## fergusonite LuNbO4 [C2/c]
HSE results
calculated E_g: 5.3 eV

## Cu8Mg4Ge4Te15Se (0 1 0) [Cm, monoclinic]
r²SCAN results
surface energy σ: 0.4 J/m2

## SrAu2Ge2 [I4/mmm]
r²SCAN+rVV10 results
D_calc: 9.87 g/cm^3
decomposition energy ΔE_d (compound minus competing phases): -19 meV/atom
cohesive energy E_c: 4.05 eV atom⁻¹
N(E_F): 0.29 per eV per atom
experiment: density = 9.89 g/cm³ (ThCr2Si2 type, X-ray density, X-ray diffraction)

## intermetallic Ca4Ag3Zn [Pmm2, orthorhombic]
r²SCAN results
bulk modulus B: 37 GPa

## intermetallic Nb4Au [Fmmm, orthorhombic]
r²SCAN results
D_calc: 10.62 g/cm^3
cohesive energy E_c: 5.91 eV atom⁻¹
N(E_F): 0.89 per eV per atom

## GdSiBr [P-3m1, trigonal]
r²SCAN+rVV10 results
energy of exfoliation: 14.5 meV/Å²
E_exf (no vdW term): 1.89 meV/Å²

## Fe3Ir4 [I4/mmm], (105) surface
r²SCAN results
E_vac − E_F: 4.8 eV

## lead iridium oxide Pb2IrO6 [P42/mnm, tetragonal]
r²SCAN results
calculated E_g: 0.0 eV

## intermetallic Ca3Ag3Zn8 [Immm, orthorhombic]
r²SCAN+rVV10 results
formation energy from the elements: -0.2 eV atom⁻¹

## Ag7PbCr8Zr8S32 [Fmm2]
HSE results
calculated E_g: 0.0 eV

## magnesium ruthenium oxide Mg2Ru3O8 [C2/m, monoclinic]
r²SCAN+U results
formation energy from the elements: -1.6 eV atom⁻¹

## orthorhombic CZGeS
HSE results
net magnetization: 0.0 μ_B/atom

## N2SeS2O2 [C2/c]
HSE results
calculated E_g: 2.3 eV

## η-trimanganese dinitride (0 0 1)
r²SCAN results
remark: on (001), O next to Mn, H to N
r2SCAN dissociative adsorption energy of H2O (adjacent fragments): -0.07 eV

## BaRh6B4 [P6/mmm], (21-30) surface
r²SCAN results
surface energy σ: 1.5 J/m2

## La2SiO4(CN2) [P21/c]
r²SCAN results
formation energy from the elements: -2.6 eV atom⁻¹

## copper nickel manganese oxide CuNiMnO4 [P4122, tetragonal]
r²SCAN+U results
bulk modulus B: 183 GPa

## HfTeSe [P21/m, monoclinic]
r²SCAN+D4 results
interlayer sliding barrier: 2.23 meV/Å²
interlayer sliding barrier (at the harder gap if there are two): 2.23 meV/Å²

## Co(SCN)2 (cobaltous thiocyanate) [C2/m, monoclinic]
r²SCAN+U+rVV10 results
D_calc: 2.52 g/cm^3
experiment: density = 1.955 g/cm³

## cesium mercury manganese chloride Cs3Hg2MnCl9 [R-3m, rhombohedral]
HSE06+D3 results
calculated E_g^dir: 2.32 eV
bandgap calculated with spin–orbit coupling (SOC): 2.25 eV
D_calc: 4.44 g/cm^3

## Mg15Hf48CrN16 [Fmm2]
r²SCAN results
bulk modulus B: 123 GPa

## cadmium indium gallium telluride CdInGaTe4 [I-4, tetragonal], (1 0 0)-oriented surface
r²SCAN results
IP: 5.5 eV

## intermetallic Mn3Co2 [P4132, cubic]
r²SCAN results
formation energy from the elements: 0.0 eV atom⁻¹

## intermetallic ZrVSn (1 1 4) [I4/mmm, tetragonal]
r²SCAN results
E_vac − E_F: 4.1 eV

## sodium yttrium oxide Na5YO4 [Immm, orthorhombic]
r²SCAN+rVV10 results
cell volume per atom: 14 Å^3/atom

## Cu2ZrSe3 [C2/m], (20-1) surface
the study of adsorption in HSE06 (starting from r²SCAN's structures) results
oxygen adsorption energy calculated with the HSE06 hybrid functional: 1.54 eV
sulfur adsorption energy calculated with the HSE06 hybrid functional: 0.74 eV
HSE06 adsorption energy of O relative to that of S: 0.80 eV

## erbium bismuth niobium oxide ErBi15Nb16O64 [P1, triclinic]
HSE results
remark: 4f levels left out
bandgap calculated with spin–orbit coupling (SOC): 3.75 eV

## manganese metagermanate ilmenite
r²SCAN results
net magnetization: 0.0 μ_B/atom

## Ca2Al2Sn2O9 [Pbcn], (104) surface
r²SCAN results
surface energy σ: 1.5 J/m2

## Sr2Zr7O16 [R-3]
r²SCAN results
D_calc: 5.57 g/cm^3
decomposition energy ΔE_d (compound minus competing phases): -5 meV/atom
cohesive energy E_c: 7.24 eV atom⁻¹

## TlSbTe2 [R-3m]
r²SCAN+rVV10 results
D_calc: 7.21 g/cm^3
decomposition energy ΔE_d (compound minus competing phases): -23 meV/atom
cohesive energy E_c: 2.76 eV atom⁻¹
experiment: density = 7.26 g/cm³

## YSi2 (yttrium disilicide) [Cmcm, orthorhombic]
r²SCAN results
D_calc: 3.97 g/cm^3
decomposition energy ΔE_d (compound minus competing phases): 131 meV/atom
cohesive energy E_c: 5.00 eV atom⁻¹
N(E_F): 0.44 per eV per atom
experiment: YSi2 (phase not stated): density = 4.39 g/cm³